Formula	System	Functional	Remark	Bond length I-Si (to the surface) [Å]	Height above the adsorbate-free surface's top heavy atom [Å]
bare, unpassivated NiSi(010) (space group No. 62, Pnma setting, b shortest)	I atom (bonded to Si of the surface) of reacted TiI4 (split into I2Ti (on Ni and Si), I (on Si) and I (on Ni)), θ = 0.89 nm⁻²	r2SCAN+rVV10	the thin slab distorts; the surface is metastable, as it has a lower form; other products may be lower	2.58	2.2